Calculated properties

When tetrakis(dimethylamido)titanium adsorbed on a full inhibitor layer of acetylacetone (enol) (bound by Hacac + NH2* → C5H7O2* + NH3; 3.4 per nm²), less one molecule per cell, on a-Si3N4 with an areal density of 4.3 per nm² for NH2 and 4.3 per nm² for NH (1.16 nm² supercell) is calculated with ωB97M-V//r2SCAN+rVV10 (remark: not checked against measurements; one patch of a glass that a learned potential made; the slab has a lower form), the molecular adsorption energy (negative if bound) is -0.64 eV.

We ran DFT-HSE06 on fluorine substituting for oxygen in amorphous gallium zinc oxide with Ga:Zn = 1:1 (where the host O had one 1.89 Å bond to Ga and three bonds to Zn of 1.94, 1.97 and 2.05 Å) (remark: a learned potential made the glass; not checked against measurements; one site in one model; includes a lasting rearrangement of the glass) and found that its transition level below conduction band (+1/-1) is 0.11 eV.

When the reaction PCl3(g) → PCl2* + Cl* (dissociative adsorption; the two halves go to opposite ends of two neighbouring dimers) at whichever two nearby dimer atoms give the lowest path (bare Si and bare Si) on 2×1-reconstructed clean Si(001) (2.36 nm² surface cell) is calculated with RPBE//r2SCAN+rVV10 (remark: r2SCAN+rVV10 missed its lab check on barriers), the activation barrier (from the adsorbed state) is 0.32 eV, the transition-state energy (relative to the separated reactants) is 0.34 eV and the reverse barrier is 2.14 eV.

We ran LC-ωPBE-D3(BJ)/SMD//B3LYP-D4 with no outer waters on the aqueous equilibrium [Zr(OH)4(H2O)2] + C3H6O3 ⇌ [Zr(C3H4O3)(OH)2(H2O)3] + H2O (ligand, in any protonation state: L-lactate) (remark: not checked against measurements, and ωB97M-V/SMD's mean absolute error on binding constants is 8.1 log units) and found that its log10 of the equilibrium constant at 25 °C is 5.4.

We ran RPBE//rev-vdW-DF2 on the deposition reaction RhH(PF3)4 + 2 H2O2 → Rh + 4 POF3 + 5/2 H2 (solid Rh, all other species gaseous) (remark: this method missed its lab check, putting depositions too far uphill) and found that its electronic reaction energy is -6.28 eV, its reaction free energy with each gas at 1 bar (200 °C) is -8.64 eV, its reaction free energy with each gas at 1 bar (300 °C) is -9.03 eV and its reaction free energy with each gas at 1 bar (400 °C) is -9.41 eV.

When P21/c ZrO2 co-doped with 6.25% La and 3.12% Si on the cation sublattice, charge-compensated by vacancies on 1.56% of O sites (fully relaxed, single Zr29La2SiO63 SQS) is calculated with DFT-r2SCAN (remark: not checked against measurements; the monoclinic phase is strongly distorted), the energy relative to the polar Pca21 phase is -31.8 meV per formula unit.

We ran DFT-r2SCAN on an O atom (bonded to 3 Ga; 3.86 Å from the defect) at an O vacancy holding one H (charge +1; as H on metal; the missing O was bonded to 3 Ga; nearest metals Ga at 1.8 Å, Ga at 2.2 Å, Ga at 2.3 Å, Ga at 2.8 Å and Ga at 3.4 Å) in a-InGaO (In:Ga = 1:5) (remark: not checked against measurements; a learned potential made the glass; without the cell's charged background, about 0.2 eV higher per unit of positive charge; with the core hole its sign may differ) and found that its initial-state O 1s binding-energy shift (relative to its element's mean in the defect-free film) is 0.05 eV and its initial-state O 1s binding-energy shift (relative to the same atom without the defect) is 0.31 eV.

We ran ωB97M-V/C-PCM//B3LYP-D4 on the aqueous cleavage of the Si-N bond of Si(OH)3-NHBH2 (a cluster model of SiBN) by OH⁻ (3 further explicit waters, etchant at 1 mol/L, associative path) (remark: this method missed its lab check; ωB97M-V's Si-N barriers are far below those from measured etch rates) and found that its Gibbs energy barrier at 25 °C (largest rise from the reactants or any minimum reached first) is 63.7 kJ/mol and its log10 of the Eyring rate per bond in s⁻¹ (25 °C, 1 mol/L of etchant) is 1.6.

When an O atom (neighbours Ga at 1.82 Å (which has 4 O), Zn at 1.97 Å (4 O), In at 2.09 Å (5 O)) in a-In–Ga–Zn–O with cation ratio In:Ga:Zn = 1:3:2 (defect-free, melt-quenched sample 2, broadened by 1 eV, energy scale aligned to the experimental peak of ZnO) is calculated with r2SCAN with a full core hole (remark: not checked against measurements; a learned potential made the glass), the peak cross-section of the O K-edge absorption (1st of 3 peaks) is 0.97 Mb, the peak cross-section of the O K-edge absorption (2nd of 3 peaks) is 0.81 Mb and the peak cross-section of the O K-edge absorption (3rd of 3 peaks) is 0.47 Mb.

When Re on Nb's site at the coherent twin boundary on (112) in Nb [Im-3m] (with an in-plane translation away from the ideal structure) is calculated with RPBE on r2SCAN geometries (remark: not checked against measurements), the segregation energy (on the site nearest the fault plane, negative if bound) is 0.228 eV and the segregation energy (on the lowest site near the fault, negative if bound) is 0.057 eV.

We ran ωB97M-V/C-PCM//B3LYP-D4 on the H3PO4-promoted aqueous-phase hydrolysis of the Si-N linkage in the Si(CH3)(NH2)2-NHSiH3 cluster representing SiCN (1 M etchant, 3 more waters treated explicitly, associative channel) (remark: this method missed its lab check) and found that its Gibbs energy of the third intermediate relative to the separated reactants (adduct, 25 °C) is 3.1 kJ/mol, its Gibbs energy of the fourth transition state relative to the separated reactants (Si-N breaks, 25 °C) is 13.4 kJ/mol and its Gibbs energy of the product complex relative to the separated reactants (25 °C) is -69.7 kJ/mol.

We ran PBEsol ΔSCF on r2SCAN geometries on a W atom (bonded to 1 O at 2.05 Å and 10 W at 2.64 to 3.14 Å; in the electrode's outer plane) in a stack of m-HfO2(010) between two W(110) contacts (5.6 extra O/nm²) (remark: atoms' shifts narrowly missed their lab check; one small model of the interface) and found that its core-level W 4f7/2 binding energy (from the Fermi level, calibrated to one measured line) is 31.02 eV, its core-level W 4f binding-energy shift (relative to the mean line inside the electrode) is -0.12 eV, its initial-state part of the W 4f shift (relative to the mean line inside the electrode) is -0.01 eV and its final-state (screening) part of the W 4f shift (relative to the mean line inside the electrode) is -0.11 eV.